cubic CdS(110) covered by cubic MgPd(110) by r²SCAN+rVV10 with HSE06 band edges (remark: this method failed a lab check: a barrier's change between two metals on one substrate) -> electron Schottky barrier 0.0787 eV, hole Schottky barrier 2.03 eV